Computed values

When magnesium boronitride (P4/mmm) ((001) plane strained biaxially by +3%, remaining dimensions unchanged) is calculated with r2SCAN, the wavenumber of the lowest-lying optical phonon at the Brillouin zone centre (negative if imaginary) is 154.2 1/cm.

We ran rVV10 on PtS₂Cl₂ (C2/m) ([010] axis strained by +2.4%, remaining dimensions unchanged) and found that its wavenumber of the lowest-lying optical phonon at the Brillouin zone centre (negative if imaginary) is 93.91 1/cm.